DFT results

Crystal  Space group  Method  Result
CsBi2ClF6  Cmcm  r2SCAN+rVV10  lowest optical phonon frequency ω_opt(Γ) 14 cm-1; highest zone-centre phonon wavenumber with the longitudinal-optical (LO) correction 495 cm-1; mean polar phonon frequency 83 cm-1
orthorhombic GaOCl  Pca21  r2SCAN+rVV10  lowest optical phonon frequency ω_opt(Γ) 28 cm-1; highest zone-centre phonon wavenumber with the longitudinal-optical (LO) correction 735 cm-1
Sn3Se2Br2  C2/m  r2SCAN+rVV10  lowest optical phonon frequency ω_opt(Γ) 32 cm-1; highest zone-centre phonon wavenumber with the longitudinal-optical (LO) correction 185 cm-1; mean polar phonon frequency 34 cm-1
gamma-Na2BeF4  Pnma  r2SCAN+rVV10  lowest optical phonon frequency ω_opt(Γ) 59 cm-1; highest Γ-point phonon frequency without LO–TO splitting 866 cm-1
orthorhombic ErSCl  Pmmn  r2SCAN+rVV10  lowest optical phonon frequency ω_opt(Γ) 67 cm-1; highest zone-centre phonon wavenumber with the longitudinal-optical (LO) correction 358 cm-1; minimum eigenvalue of the static dielectric tensor 5.28
monoclinic Cd2At2IO9(IO3)  P21  r2SCAN+rVV10  lowest optical phonon frequency ω_opt(Γ) 40 cm-1; highest zone-centre phonon wavenumber with the longitudinal-optical (LO) correction 787 cm-1; minimum eigenvalue of the static dielectric tensor 13.83
monoclinic HgPdPt3S5  C2  r2SCAN+rVV10  lowest optical phonon frequency ω_opt(Γ) 26 cm-1; highest zone-centre phonon wavenumber with the longitudinal-optical (LO) correction 457 cm-1
Lu2CdS4 thiospinel  -  r2SCAN+rVV10  lowest optical phonon frequency ω_opt(Γ) 50 cm-1; highest phonon frequency 355 cm-1
α-CsCl  -  r2SCAN+rVV10  lowest optical phonon frequency ω_opt(Γ) 107 cm-1; highest zone-centre phonon wavenumber with the longitudinal-optical (LO) correction 166 cm-1
KSbF6  R-3  r2SCAN+rVV10  lowest optical phonon frequency ω_opt(Γ) 102 cm-1; highest zone-centre phonon wavenumber with the longitudinal-optical (LO) correction 688 cm-1
triclinic NbS2ICl  P-1  r2SCAN+rVV10  lowest optical phonon frequency ω_opt(Γ) 66 cm-1; highest zone-centre phonon wavenumber with the longitudinal-optical (LO) correction 591 cm-1
BaBePb3  Pm-3m  r2SCAN  lowest optical phonon frequency ω_opt(Γ) -58 cm-1; highest Γ-point phonon frequency without LO–TO splitting 307 cm-1
monoclinic Ca(ClO2)2  C2/m  r2SCAN+rVV10  lowest optical phonon frequency ω_opt(Γ) -97 cm-1; highest zone-centre phonon wavenumber with the longitudinal-optical (LO) correction 922 cm-1
rhombohedral RbPbCl3  R3c  r2SCAN+rVV10  lowest optical phonon frequency ω_opt(Γ) 49 cm-1; highest zone-centre phonon wavenumber with the longitudinal-optical (LO) correction 249 cm-1; mean polar phonon frequency 90 cm-1
monoclinic Li2AlCl5  P21  r2SCAN+rVV10  lowest optical phonon frequency ω_opt(Γ) 49 cm-1; highest zone-centre phonon wavenumber with the longitudinal-optical (LO) correction 547 cm-1
orthorhombic SnICl  Pnma  r2SCAN+rVV10  lowest optical phonon frequency ω_opt(Γ) 21 cm-1; highest zone-centre phonon wavenumber with the longitudinal-optical (LO) correction 248 cm-1; minimum eigenvalue of the static dielectric tensor 10.37
triclinic NaLi3Zn2Cl8  P1  r2SCAN+rVV10  lowest optical phonon frequency ω_opt(Γ) 49 cm-1; highest zone-centre phonon wavenumber with the longitudinal-optical (LO) correction 418 cm-1; mean polar phonon frequency 182 cm-1
rhombohedral CsSi4(SeH)3Se7  R3  r2SCAN+rVV10  lowest optical phonon frequency ω_opt(Γ) 38 cm-1; highest zone-centre phonon wavenumber with the longitudinal-optical (LO) correction 1876 cm-1
orthorhombic LiClO4  Pnma  lattice dynamics at Γ (perturbation theory in HSE06, with r2SCAN's k-mesh correction)  lowest optical phonon frequency ω_opt(Γ) -132 cm-1; highest Γ-point phonon frequency without LO–TO splitting 1232 cm-1
RbBiTe2  R-3m  r2SCAN+rVV10  lowest optical phonon frequency ω_opt(Γ) 53 cm-1; highest zone-centre phonon wavenumber with the longitudinal-optical (LO) correction 144 cm-1
LiSrN  P42/mmc  r2SCAN+rVV10  lowest optical phonon frequency ω_opt(Γ) 119 cm-1; highest zone-centre phonon wavenumber with the longitudinal-optical (LO) correction 653 cm-1; mean polar phonon frequency 286 cm-1
tetragonal CaPbCl4  P4/mmm  r2SCAN+rVV10  lowest optical phonon frequency ω_opt(Γ) 45 cm-1; highest zone-centre phonon wavenumber with the longitudinal-optical (LO) correction 256 cm-1; mean polar phonon frequency 87 cm-1
monoclinic AgSb2Se3Cl  P21/m  r2SCAN+rVV10  lowest optical phonon frequency ω_opt(Γ) 34 cm-1; highest zone-centre phonon wavenumber with the longitudinal-optical (LO) correction 210 cm-1
PdH  P63/mmc  r2SCAN  lowest optical phonon frequency ω_opt(Γ) -466 cm-1; highest Γ-point phonon frequency without LO–TO splitting 809 cm-1